Calculated properties

a-Ir₈₀Al₂₀, prepared by melt quenching, static atoms; r2SCAN + Kubo-Greenwood on PBEsol geometries (remark: this method missed its lab check on glasses; a learned potential made the glass); zero-temperature resistivity 122 micro-ohm cm
CH2CNH adsorbed on Ni/Si-terminated NiSi(111); rev-vdW-DF2; change in zero-point energy upon adsorption 0.12 eV; q_ads (Bader) -1.59 e; change in work function due to adsorption of one adsorbate per 1.16 nm² -0.52 eV; upper end of the adsorbate's harmonic vibrational spectrum 3334 cm-1
pristine (111) face of Cu₂O, ordered monolayer of the alcohol C10H5F17O (R-OH → RO* + H*, R = 1H,1H,2H,2H-perfluorodecyl, H* on a surface anion), coverage 1.61 molecules nm⁻², 1 per surface cell; rev-vdW-DF2 (remark: not checked against measurements; a non-stoichiometric surface may be more stable; protons moved, so the layer isn't quite the equation's product; includes a rearrangement of the surface; the reference surface relaxed to a lower form); per-molecule reaction energy ΔEr (from the uncoated surface and gaseous reactant, ΔEr < 0 favorable) -1.74 eV; area-normalized reaction energy with respect to the uncoated substrate and the vapor (negative values favorable) -2.8 eV/nm²
Ir(111), with a quarter layer of O in fcc hollows (2×2), C atom (bonded to 3 C and Ru; one of 2 alike) of intact adsorbed Ru(EtCp)2, coverage 0.98 per nm²; r2SCAN ΔSCF on r2SCAN+rVV10 geometries (remark: its lab check passed, but had no case like this; partly dissociated, with a bond stretched by over 18%; the hole is probably overscreened in this small cell); C 1s binding energy (referenced to the Fermi level, calibrated to one measured line) 284.96 eV
diamond cubic silicon, substitutional Mn atom (Mn_Si), charge -1, spin 2, about Cs symmetry, nucleus: Si with 3 Si at 2.32 to 2.36 Å and 1 Mn at 2.43 Å, 2.43 Å from the atom with the most spin, mean of 2 alike; DD-PBE0 on HSE06 geometries (remark: may be spin-contaminated; the isotropic part lacks core polarization); ²⁹Si a_iso 21.3 MHz; ²⁹Si anisotropic hyperfine parameter b (with A∥ = a + 2b) 0.97 MHz
N on O's site in amorphous In-Ga-Zn oxide (In:Ga:Zn = 1:3:2), at an O site originally bonded to Ga at 1.82 Å, Zn at 1.99 Å, Zn at 2.00 Å, Zn at 2.02 Å; HSE06 (remark: a learned potential made the glass; not checked against measurements, and a related check on crystals missed; one site in one model); (+1/-1) charge transition level above the VBM 1.54 eV
wurtzite GaN alloyed with Nd at 25% of the cation sites, cell and ions relaxed to zero stress, one Ga₃₆Nd₁₂N₄₈ SQS cell, single ferroelectric domain; r2SCAN+rVV10 (remark: this method missed its lab check); d33 piezoelectric coefficient 8.0 pm/V; d31 piezoelectric coefficient -4.2 pm/V; d15 piezoelectric coefficient -7.4 pm/V; d33,f of a substrate-clamped film along the c axis 4.44 pm/V
low-density amorphous InGaZnO₄ (5.24 g/cm³), O atom (bonded to 2 In and 2 Zn; 3.90 Å from the defect) at interstitial H (charge +1; as a hydroxyl; nearest metals Zn at 2.5 Å, Zn at 2.5 Å, In at 2.8 Å, In at 2.8 Å and Ga at 2.9 Å); r²SCAN (remark: not checked against measurements; a learned potential made the glass; includes a lasting rearrangement of the glass; without the cell's charged background, about 0.2 eV higher per unit of positive charge; with the core hole its sign may differ); initial-state ΔBE(O 1s) vs. the O mean in the defect-free film -0.22 eV; initial-state chemical shift of the O 1s XPS binding energy from the same atom's defect-free value 0.14 eV
monoclinic (P21/c) HfO2 with Gd on 12.5% of the cation sites and compensating vacancies on 3.12% of the O sites, stress-free, one quasi-random Hf28Gd4O62 cell; LDA (remark: not checked against measurements); orientationally averaged ε∞ 4.87
reaction TiCl₄(OH₂)⁺(g) → TiCl₃(OH₂)⁺(g) + Cl(g); ωB97M-V//ωB97X-D3(BJ) (remark: not checked against measurements); ΔE_diss(0 K) 0.76 eV
a free-standing (01-11) film of 4 cation layers cut from hexagonal (P-3m1) La2O3, indexed on a 3.9 × 3.9 × 6.1 Å cell, bare; PBEsol on r2SCAN+rVV10 geometries (remark: not checked against measurements); surface formation energy (mean of both faces) 0.72 J/m²; energy relative to the bulk hexagonal (P-3m1) phase 306.4 meV per cation; abs(E_vac(top face) − E_vac(bottom face)) 0.00 eV
the reaction Al(C2H5)Br2* → AlBr2* + C2H5* on Al-terminated Al3Ta(110); harmonic transition-state theory on rev-vdW-DF2 (remark: this method missed its lab check on barriers; the saddle is mainly another motion than the bond's breaking); log10 of the forward rate coefficient in s⁻¹ at 200 °C 5.8; log10 of the forward rate coefficient in s⁻¹ at 300 °C 6.9; log10 of the forward rate coefficient in s⁻¹ at 400 °C 7.6; log10(k_rev/s⁻¹) at 300 °C, per site at unit coverages 10.9; log10 of the reactive uptake coefficient per gas-surface collision at T = 300 °C 0.0
cyclo[C(CH3)CH2CH2CH2CH] adsorbed on Si-terminated ZrSi2(021) (axes c < a < b); rev-vdW-DF2 (remark: this method missed its lab check); energy of adsorption (negative = exothermic) -1.07 eV; E_f (vs. CH₄(g), H₂(g)) 4.17 eV
β-Si₃N₄(0001) surface terminated with 6.0 NH₂ and 6.0 NH per nm², gain peak (mostly the N-H stretch of hydrogen-bonded NH bonded to two Si; the higher in wavenumber of 2 such) in the infrared difference spectrum (after less before, reacting groups only, field normal to the surface, 20 cm-1 line width) of the step N-H* + Si(nPr)Cl3 → N-Si(nPr)Cl2* + HCl, cell area 1.5 nm²; r2SCAN+rVV10 (remark: not checked against measurements; the product may have lower forms); gain in integrated IR intensity per cell, taken as that of one line of matching height 19 km/mol
gas-phase reaction SiH3(nPr) → SiH2 + C3H8; ωB97M(2)//PBE0-D3(BJ) (remark: the same calculation in ωB97M-V missed its lab check); HTS − H_reactants at 298 K, single step 297.0 kJ/mol
cubic boron nitride, P-for-N substitution (P_N); HSE06; emission linewidth at 300 K for electron capture by the +1 charge state 0.68 eV
the gas-phase dissociative ionization e⁻ + Ir(allyl)2 → Ir(allyl) + allyl⁺ + 2 e⁻; B2GP-PLYP-D3(BJ)//ωB97X-D3(BJ) (remark: not checked against measurements); 0 K thermochemical threshold energy 11.56 eV
parallel bilayer of SnSe2 on ZrSe2 with its upper layer shifted 1/6 of the cell's long diagonal from AbC CaB stacking, sites lettered from the bottom, anions in capitals, strained to a common lattice, AbC AbC is at 1/3; r2SCAN+rVV10 (remark: not checked against measurements); ΔE_stack vs. AbC AbC 53.03 meV per unit cell; vdW gap d_vdW (atomic plane to atomic plane) 3.479 angstrom; ΔV (top vacuum − bottom vacuum) 70.9 mV
one Li atom on free-standing monolayer 1H-MoS2 with one S vacancy in the upper face; r2SCAN+rVV10 (remark: this method missed its lab check); binding energy at the most stable site, relative to the free atom (positive = bound) 2.76 eV; energy at the top of the pass-through barrier, relative to the atom far from the sheet 2.16 eV; energy relative to bulk Li at its deepest site -1.14 eV; energy at the through-sheet saddle point with respect to bulk lithium 3.78 eV; energy of the lowest-energy site referenced to the adatom on the pristine sheet -0.85 eV; ETS for penetration vs. adatom on the pristine sheet 4.07 eV
gaseous InMe(NEt2), name: (diethylamido)(methyl)indium; ωB97M-V//ωB97X-D3(BJ) (remark: not checked against measurements); ionization energy without geometry relaxation 7.05 eV; adiabatic ionization potential 5.66 eV; EA_vert 1.09 eV; adiabatic electron affinity 1.61 eV; vertical electron detachment energy of the anion 1.91 eV
Rh (Fm-3m), in tension along [111], other stresses relaxed; r²SCAN (remark: run without spin, though a magnetic state lies lower at the highest stress; past the first instability in r2SCAN); separation of the neighboring rhodium atoms pulled apart most under tensile loading to 10% strain 2.856 angstrom; separation of the neighboring rhodium atoms pulled apart most under tensile loading to 12.5% strain 2.899 angstrom; separation of the neighboring rhodium atoms pulled apart most under tensile loading to 15% strain 2.944 angstrom; separation of the neighboring rhodium atoms pulled apart most under tensile loading to 17.5% strain 2.989 angstrom; separation of the neighboring rhodium atoms pulled apart most under tensile loading to 20% strain 3.034 angstrom; separation of the neighboring rhodium atoms pulled apart most under tensile loading to 22.5% strain 3.080 angstrom
Pca2₁ HfO₂ with 6.25% Er on cation sites, compensated by vacancies on 1.56% of O sites, biaxially strained (0%) (111) film, one Hf₃₀Er₂O₆₃ special quasi-random supercell, monodomain state, direction 1 the long axis and direction 3 the polar axis, with P measured from fluorite; r²SCAN (remark: not checked against measurements); clamped-film piezoelectric coefficient d33,f along the film normal -1.86 pm/V
single Re atom on freestanding 1T-HfS₂ monolayer with two S vacancies at nearest sites on opposite faces; HSE06+rVV10 on r2SCAN+rVV10 geometries (remark: the same calculation in r2SCAN+rVV10 missed its lab check; a second code binds it more weakly); binding energy at the most stable site, relative to the free atom (positive = bound) 5.44 eV; energy at the top of the pass-through barrier, relative to the atom far from the sheet -3.90 eV
hydroxylated m-HfO₂(1̄11) slab with 2.3 singly coordinated and 2.3 bridge-bonded OH groups per nm² of surface, Hf atom (in C12H30HfN3; bonded to 3 N and C, and to 2 O of the surface) of the adsorbed product of the step O-H* + Hf(NEt2)4 → O-Hf(NEt2)3* + HNEt2, areal coverage of 0.76 per square nanometer; HSE06 ΔSCF on r2SCAN+rVV10 geometries (remark: not checked against measurements; the product may have lower forms; less sure for a transition metal in a compound); core-level Hf 4f7/2 binding-energy shift (relative to Hf bonded to 4 N in gaseous Hf(NEt2)4) 0.61 eV
NiCp2 adsorbed on fluorinated α-Al2O3(0001), with 15.3 bridging F per nm², coverage 0.73 per nm², intact; r2SCAN+rVV10; shortest nonbonded H···F distance between adsorbate H and surface F 2.59 angstrom
F/a-SiO₂ at 4.1 F atoms nm⁻², C atom (in C4H8O; bonded to 2 H and 2 C; one of 2 alike) of reacted butanal (inserted into a surface Si-O bond), areal coverage of 0.69 per square nanometer; HSE06 ΔSCF on r2SCAN+rVV10 geometries (remark: its lab check passed, but had no case like this; one small patch, and a learned potential made the glass; the surface is metastable, as it has a lower form; other products may be lower); C 1s XPS peak position on a binding-energy scale zeroed at the adsorbate-free surface's vacuum level and calibrated with one measured line 290.39 eV
H-covered Si(001)-2×1, with one C atom just under the site, reaction H* + H* → H2(g) (recombinative desorption) at the two atoms of one dimer (Si-H and Si-H), 2.36 nm² cell; HSE06-D3(BJ)//r2SCAN+rVV10 with a ωB97M-V cluster correction (remark: not checked against measurements); E_rxn to fully separated products 2.36 eV; reaction energy with products still adsorbed 2.26 eV; product desorption energy 0.10 eV
CH₄ on unpassivated, bare Ti(0001), undissociated, 0.84 molecules/nm²; rev-vdW-DF2 (remark: the program warned about an electronic state); shortest bond from adsorbate C to surface Ti 2.62 angstrom
clean Mo(110) surface, reaction Ru(EtCp)2 → Ru(EtCp)* + EtCp* (Ru(EtCp)2 = bis(ethylcyclopentadienyl)ruthenium) at a full inhibitor layer of bis(dimethylamino)dimethylsilane (bound by SiMe2(NMe2)2 → SiC6H17N2* + ½ H2; 2.0 per nm²), 1.54 nm² supercell; optB88-vdW//r2SCAN+rVV10 (remark: not checked against measurements; from a constrained structure, not a true saddle; the inhibitors move aside, over an unknown barrier); transition-state energy relative to the separated reactants 0.62 eV; activation barrier relative to the adsorbed state 1.62 eV; ΔETS = ETS(with inhibitor) − ETS(without inhibitor), best site on each surface 2.80 eV
the gas-phase dissociative ionization e⁻ + SiHBr → SiH⁺ + Br + 2 e⁻; PBE0-D3(BJ)//ωB97X-D3(BJ) (remark: not checked against measurements); 0 K thermochemical threshold energy 11.83 eV
amorphous In-Ga-Zn-O (In:Ga:Zn = 5:1:3), In atom (bonded to 6 O at 2.06 to 2.61 Å), defect-free, melt-quenched sample 3; LAK on r2SCAN geometries (remark: such values missed their lab check, which had only other elements; a learned potential made the glass); quadrupole coupling constant C_Q of ¹¹⁵In -272 MHz
CH₃CH(CH₃)OH(ads) on Si-terminated TiSi₂(111), C54 phase; RPBE//rev-vdW-DF2 (remark: the same calculation in rev-vdW-DF2 missed its lab check); energy of adsorption (negative = exothermic) 0.06 eV; formation energy relative to CH₄(g), H₂O(g) and H₂(g) 2.65 eV